crystal; symmetry; system; method; remark; result
Ru(0001), with a quarter layer of O in hcp hollows (2×2) versus amorphous SiO2 with 4.1 OH per nm²; -; initial uptake of RuO4 with no inhibitor, precursor pressure at the surface 10 Pa; transition-state theory on optB88-vdW//r2SCAN+rVV10 (no better than guessing on published processes); "r2SCAN+rVV10 missed its lab check on sticking probabilities; first steps on ideal surfaces, not a film's selectivity; one patch of a glass that a learned potential made; the limits are for a further step that takes 1 s or no time; the slab has a lower form; this approach missed its lab check on selectivity; uptake on O-covered Ru may be too high"; "lower limit of log10 of the uptake rate on O-covered Ru over that on SiO2 (150 °C) 10.1; lower limit of log10 of the uptake rate on O-covered Ru over that on SiO2 (250 °C) 9.0; lower limit of log10 of the uptake rate on O-covered Ru over that on SiO2 (350 °C) 8.2; upper limit of log10 of the uptake rate on O-covered Ru over that on SiO2 (150 °C) 22.2; upper limit of log10 of the uptake rate on O-covered Ru over that on SiO2 (250 °C) 21.1; upper limit of log10 of the uptake rate on O-covered Ru over that on SiO2 (350 °C) 20.3"
orthorhombic (Pca2_1) Hf0.5Zr0.5O2(001) ferroelectric capacitor with Mo(110) electrodes at zero bias; -; 8 cation planes thick, ordered alloy, bcc Mo strained to fit the film, single domain, polarization counted from cubic fluorite, with Si in place of all the outermost cations at its top interface, polarized away from the top interface; TASK on r2SCAN+rVV10 geometries; not checked against measurements; out-of-plane electric field Ez inside the film (negative if antiparallel to P) 0.1 MV/cm
monoclinic HfO2; P21/c; interstitial C, net spin 1 μB at charge +1 and 0 μB at charge 0; HISS; "the host also self-traps holes; such barriers missed their lab check, and real ones can be far lower"; Marcus hole-capture barrier, q = 0 1.13 eV
bare Ru(0001); -; "reaction Ru(tmm)(CO)3 → C7H5O3Ru* + H* (by C-H scission; Ru(tmm)(CO)3 = tricarbonyl(trimethylenemethane)ruthenium) at a full inhibitor layer of benzenethiol (bound by PhSH → C6H5* + S* + ½ H2; 1.9 per nm²), 1.57 nm² cell"; optB88-vdW//r2SCAN+rVV10; "not checked against measurements; the inhibitors move aside, over an unknown barrier"; "ETS relative to the separated reactants 1.03 eV; activation barrier relative to the adsorbed state 1.74 eV; increase in TS energy caused by the inhibitor, relative to the uninhibited surface, each at its best site 3.76 eV; reaction energy from the separated reactants to the adsorbed products 0.69 eV"
zinc interstitial in amorphous CaMgSi2O6; -; charge: +2, configurational average over supercells; PBEsol on r2SCAN geometries; "not checked against measurements; a learned potential made the glass"; migration barrier over 10 Å from the lowest-energy site 1.78 eV
Ge; No. 227; recoil event initiated on the germanium sublattice, individual trajectory, 144-atom cell, T = 0 K, struck atom bound to 4 Ge atoms and given 17.2 eV of kinetic energy, directed about 3° from [100] and 52° from the direction of a bonding partner, Ge atom 1.5 Å forward along the recoil axis at a lateral offset of 1.9 Å; RPBE on r2SCAN geometries; not checked against measurements; trajectory maximum of E_pot − E_pot(perfect crystal) 12.84 eV
gas-phase formation of Cu(SiHCl2) and HCl from CuCl and SiH2Cl2 by silylation; -; -; PW6B95-D3(BJ)//ωB97X-D3(BJ); not checked against measurements; molar reaction enthalpy ΔrH at T = 298 K 52.7 kJ/mol
α-cristobalite SiO2(101) with 4.9 single silanols per nm²; -; "band of the Si-O stretch of OH bonded to Mo and Si (mixed with the motion of the slab's own bonds; one mode per cell) at the reacting site after the step Mo(CO)6 → Mo(CO)5* + CO, 1.6 nm² cell"; DFT-PBEsol; the product may have lower forms; average length of the bonds undergoing the stretching vibration 1.661 Å
gaseous POBr2⁺; -; cation of: dibromooxophosphorus; ωB97M-V//ωB97X-D3(BJ); -; GS spin multiplicity 1
polar o-ZrO2 co-doped on the cation sublattice with La (6.25%) and Nb (6.25%); -; biaxially strained (0%) (001) film, one Zr28La2Nb2O64 special quasi-random supercell, monodomain state, direction 1 the long axis and direction 3 the polar axis, with P measured from fluorite; DFT (r2SCAN); not checked against measurements; "C11 303 GPa; C22 367 GPa; C33 359 GPa; C23 125 GPa; C13 91 GPa; C12 118 GPa"
amorphous Si3N4 surface with 4.3 NH2 nm⁻² and 4.3 NH nm⁻²; -; "reaction Hf(NMe2)4 → HfC8H24N4* (in which the surface's N-Si bond parts; Hf(NMe2)4 = tetrakis(dimethylamido)hafnium), 1.16 nm² supercell"; optB88-vdW//r2SCAN+rVV10; "r2SCAN+rVV10 missed its lab check on barriers; its edge-sharing tetrahedra may be unusually reactive; one patch of a glass that a learned potential made; the adsorbed molecule has a nearly broken bond; the slab has a lower form"; activation barrier relative to the adsorbed state 1.25 eV
hydroxylated anatase TiO2 (001) facet with 4.7 singly coordinated OH groups per nm²; -; "surface O atom (bonded to Ti; accepting an H bond from N, accepting 2 H bonds from O; 0.3 Å below the adsorbate-free surface's top heavy atom) beside reacted SiMe3(NMe2) (turned into C5H16NSi (with H from the slab, with no bond to the surface)), surface concentration Γ = 0.78 nm⁻²"; PBEsol ΔSCF on r2SCAN+rVV10 geometries; "its lab check passed, but had no case like this; the real surface's full reconstruction is left out; other products may be lower"; "O 1s binding energy (referenced to the vacuum level of the adsorbate-free surface, calibrated to one measured line) 535.47 eV; EB(O 1s) − EB(substrate O 1s) -0.22 eV"
clean vicinal Si(001)-2×1 with rebonded SB steps; -; reaction SiH4(g) → SiH3* + H* (dissociative adsorption) at the two atoms of the upper terrace's last dimer (bare Si and bare Si), 4.73 nm² surface cell; transition-state theory on RPBE//r2SCAN+rVV10; "r2SCAN+rVV10 missed its lab check on barriers; the steps were kept buckled, though a level form with spins is lower in some methods"; "base-10 logarithm of the per-site rate (s⁻¹, per free site) of barrier crossing from the gas at 1 Torr and 400 °C 0.2; base-10 logarithm of the per-site rate (s⁻¹, per free site) of barrier crossing from the gas at 1 Torr and 600 °C 0.9; base-10 logarithm of the per-site rate (s⁻¹, per free site) of barrier crossing from the gas at 1 Torr and 800 °C 1.3; base-10 logarithm of the per-site rate (s⁻¹, per free site) of barrier crossing from the gas at 1 Torr and 1000 °C 1.7"
pre-reactive complex in the gas-phase reaction of MoO2Br2 with Si(NH2)(OSiH3)3 to give MoO2(NH2)Br and SiBr(OSiH3)3; -; "singlet; second reactant: a molecular model of an amino group on oxide; surface modeled: silicon oxynitride"; ωB97M-V//ωB97X-D3(BJ); not checked against measurements; enthalpy relative to the separated reactants at 298 K -84.5 kJ/mol
low-density amorphous InGaZnO4 (4.75 g/cm³); -; "Ga atom (bonded to 4 O; 2.82 Å from the defect) at an O vacancy (charge +2; the missing O was bonded to 2 In and 1 Ga; nearest metals Ga at 2.0 Å, In at 2.4 Å, Zn at 2.8 Å, Ga at 2.8 Å and In at 2.8 Å)"; LAK on r2SCAN geometries; "such values missed their lab check; a learned potential made the glass; includes a lasting rearrangement of the glass"; ⁷¹Ga C_Q 8.2 MHz
Mo(NH)Br4 on β-Mo2N(001) with both Mo and N atoms in the terminating layer; -; -; r2SCAN+rVV10//rev-vdW-DF2; the same calculation in rev-vdW-DF2 missed its lab check; reaction energy to form it from solid molybdenum and gaseous HBr, NH3 and H2 -7.72 eV